DFT results

Q: What does r²SCAN give for a Zr–vacancy defect pair (ZrSi–VO) in low quartz (silica) (most stable geometry for each charge state) (remark: the supercell may bias an open shell's anisotropy; not checked against measurements)?
A: The lowest eigenvalue of the elastic dipole tensor in charge state -1, with the Fermi level at the VBM (positive for lattice expansion) is -0.4 eV, the intermediate principal value of the elastic dipole tensor (positive = expansive) for charge state -1, Fermi level at the VBM is 5.2 eV and the largest principal value of the elastic dipole tensor in charge state -1 with the Fermi level at the VBM (positive for lattice expansion) is 7.7 eV.

Q: What does DD-r2SCAN give for a complex of As incorporated on the Si sublattice and vanadium incorporated on the Si sublattice in 4H-silicon carbide (most stable geometry for each charge state) (remark: the pair may not be bound; not checked against measurements)?
A: The lowest eigenvalue of the elastic dipole tensor in charge state +2, with the Fermi level at the VBM (positive for lattice expansion) is -1.4 eV, the intermediate principal value of the elastic dipole tensor (positive = expansive) for charge state +2, Fermi level at the VBM is 9.5 eV and the largest principal value of the elastic dipole tensor in charge state +2 with the Fermi level at the VBM (positive for lattice expansion) is 9.8 eV.

Q: What does HSE give for a S–Ta defect pair (SO–TaHf) in m-hafnia (most stable geometry for each charge state) (remark: the supercell may bias an open shell's anisotropy; not checked against measurements)?
A: The lowest eigenvalue of the elastic dipole tensor in charge state -1, with the Fermi level at the VBM (positive for lattice expansion) is -2.4 eV, the intermediate principal value of the elastic dipole tensor (positive = expansive) for charge state -1, Fermi level at the VBM is 8.2 eV and the largest principal value of the elastic dipole tensor in charge state -1 with the Fermi level at the VBM (positive for lattice expansion) is 20.9 eV.

Task: estimate the r²SCAN result for C on O's site next to Zn on Al's site in α-Al2O3 in R-3c (in its lowest form at each charge) (remark: not checked against measurements).
Answer: lowest eigenvalue of the elastic dipole tensor in charge state +1, with the Fermi level at the VBM (positive for lattice expansion) 5.4 eV, intermediate principal value of the elastic dipole tensor (positive = expansive) for charge state +1, Fermi level at the VBM 14.0 eV and largest principal value of the elastic dipole tensor in charge state +1 with the Fermi level at the VBM (positive for lattice expansion) 23.6 eV

Q: What does HSE give for a Be–C defect pair (BeGa–CO) in monoclinic gallium(III) oxide (most stable geometry for each charge state) (remark: not checked against measurements)?
A: The lowest eigenvalue of the elastic dipole tensor in charge state +1, with the Fermi level at the VBM (positive for lattice expansion) is 0.2 eV, the intermediate principal value of the elastic dipole tensor (positive = expansive) for charge state +1, Fermi level at the VBM is 4.3 eV and the largest principal value of the elastic dipole tensor in charge state +1 with the Fermi level at the VBM (positive for lattice expansion) is 9.8 eV.